Calculated properties

r2SCAN predicts that Mn2AsTe [P-6m2] (remark: the crystal is unstable) has an energy released on F2 uptake of 8.28 eV per molecule.
r2SCAN predicts that CaNiAu5As3 [Pm] has a density of 11.50 g/cm^3, an E_hull (compound itself excluded from the hull) of 124 meV atom⁻¹ and an electronic density of states at the Fermi level N(E_F) of 0.33 per eV per atom.